Calculated properties

Fe6PtPd5 [P4/mmm] | DFT (PBE) | lattice constant a: 2.708 Å | lattice constant c: 22.66 Å | density: 10.62 g/cm³ | mean distance to the nearest neighbour: 2.687 Å | shortest distance from Pt to its first shell of neighbours: 2.691 Å | longest distance from Pt to its first shell of neighbours: 2.708 Å
HfZrN [Cmmm], -3.6% biaxial strain in the (100) plane | DFT (PBE) | lattice constant a: 7.712 Å | lattice constant b: 7.408 Å | lattice constant c: 3.162 Å | density: 10.43 g/cm³ | mean distance to the nearest neighbour: 2.206 Å | shortest distance from Zr to its first shell of neighbours: 2.188 Å
HfTi3O8 [Immm] | DFT (r2SCAN) | lattice constant a: 6.051 Å | lattice constant b: 6.561 Å | lattice constant c: 6.613 Å | density: 5.694 g/cm³ | mean distance to the nearest neighbour: 1.962 Å
FeNiGe2O6 [C2/c] | PBE+U | lattice constant a: 9.839 Å | lattice constant b: 9.129 Å | lattice constant c: 5.257 Å | β of the conventional cell: 102.6 °
hafnium zirconate [P-4m2], at 20 GPa | DFT (PBE) | lattice constant a: 3.519 Å | lattice constant c: 5.028 Å | density: 8.897 g/cm³ | mean distance to the nearest neighbour: 2.067 Å | mean distance from the Zr site to its 4 nearest neighbours: 2.072 Å
Sr2HfTiO6 [P4/mmm] | DFT (PBEsol) | lattice constant a: 4.015 Å | lattice constant c: 7.962 Å | density: 6.438 g/cm³ | mean distance to the nearest neighbour: 2.130 Å
Cd2GeSiO6 [R3], +0.8% uniaxial strain along [0001] | DFT (r2SCAN) | lattice constant a: 4.991 Å | lattice constant c: 15.13 Å | density: 6.434 g/cm³ | mean distance to the nearest neighbour: 1.892 Å | shortest distance from Cd to its first shell of neighbours: 2.186 Å | longest distance from Cd to its first shell of neighbours: 2.191 Å
Mg3Cd2O5 [I4/mmm] | DFT (PBEsol) | lattice constant a: 3.170 Å | lattice constant c: 22.23 Å | density: 5.616 g/cm³ | mean distance to the nearest neighbour: 2.160 Å | shortest distance from Mg to its first shell of neighbours: 2.044 Å | longest distance from Mg to its first shell of neighbours: 2.268 Å
BiPF10 [P-1] | PBE+D3(BJ) | lattice constant a: 5.161 Å | lattice constant b: 5.322 Å | lattice constant c: 7.336 Å | density: 3.997 g/cm³ | mean distance to the nearest neighbour: 1.789 Å
GaBNAs [P-6m2], at 1 GPa | r2SCAN+D3(BJ) | lattice constant a: 3.261 Å | lattice constant c: 7.254 Å | density: 4.213 g/cm³ | mean distance to the nearest neighbour: 1.882 Å | shortest distance from B to its first shell of neighbours: 1.882 Å | longest distance from B to its first shell of neighbours: 1.882 Å
Ca4Cl5F3 [P-43m] | DFT (r2SCAN) | lattice constant a: 6.325 Å | density: 2.590 g/cm³ | mean distance to the nearest neighbour: 2.714 Å
Ti3Co3GeSi2 [P-62m] | DFT (r2SCAN) | lattice constant a: 5.999 Å | lattice constant c: 3.757 Å | density: 6.371 g/cm³ | mean distance to the nearest neighbour: 2.403 Å
TaNbIn2Se4 [P-6m2] | DFT (PBEsol) | lattice constant a: 3.392 Å | lattice constant c: 36.87 Å | density: 7.406 g/cm³ | mean distance to the nearest neighbour: 2.662 Å | shortest distance from In to its first shell of neighbours: 2.922 Å | longest distance from In to its first shell of neighbours: 2.961 Å
GaAlN2 [P3m1], -0.5% biaxial strain in the (0001) plane | DFT (PBE) | lattice constant a: 3.157 Å | lattice constant c: 20.60 Å | density: 4.660 g/cm³ | mean distance to the nearest neighbour: 1.921 Å | shortest distance from Ga to its first shell of neighbours: 1.940 Å | longest distance from Ga to its first shell of neighbours: 1.985 Å
WVSeTe3 [P3m1], +1.2% biaxial strain in the (0001) plane | rev-vdW-DF2 | lattice constant a: 3.528 Å | lattice constant c: 13.59 Å | density: 7.895 g/cm³ | mean distance to the nearest neighbour: 2.665 Å | shortest distance from Se to its first shell of neighbours: 2.582 Å | longest distance from Se to its first shell of neighbours: 2.582 Å
Cs3CuO [P63/mmc], +0.5% uniaxial strain along [1-100] | DFT (PBEsol) | lattice constant a: 7.806 Å | lattice constant c: 6.981 Å | density: 4.329 g/cm³ | mean distance to the nearest neighbour: 2.987 Å | shortest distance from Cu to its first shell of neighbours: 3.882 Å | longest distance from Cu to its first shell of neighbours: 4.217 Å